First-principles data

[derived from HSE06, and from the study of self-trapping (r2SCAN+rVV10, with the carrier's self-interaction removed), with any spin-orbit correction] RbSH (rubidium hydrogen sulfide) in P2₁/m: calculated energy gap, corrected for any spin-orbit coupling, minus the depth of the self-trapped hole (STH) state measured from the VBM = 1.99 eV
[r²SCAN] N4 Nb1 Ti3 in Pm-3m: calculated density = 6.17 g/cm3, E_compound − E_competing phases = 61 meV atom⁻¹, cohesive energy of the solid = 6.69 eV atom⁻¹, electronic DOS g(EF) = 0.43 per eV per atom